Pt₄Cr₂Ge (space group I4/mmm) by PBE -> calculated density 14.57 g cm⁻³, ΔE vs. competing phases 14 meV atom⁻¹, E_coh 5.22 eV per atom, density of states at the Fermi energy 0.71 per eV per atom
ZnCu₂NiSb₂ (space group Pmm2) by r²SCAN -> calculated density 8.34 g cm⁻³, E_coh 3.23 eV per atom, density of states at the Fermi energy 0.301 per eV per atom
SnIrCe (space group P-62m) by r²SCAN -> calculated density 11.41 g cm⁻³, ΔE vs. competing phases -110 meV atom⁻¹, E_coh 5.69 eV per atom, density of states at the Fermi energy 0.80 per eV per atom
MgPdH6 (space group Fm-3m) by r²SCAN -> calculated density 2.61 g cm⁻³, ΔE vs. competing phases 258 meV atom⁻¹, E_coh 2.40 eV per atom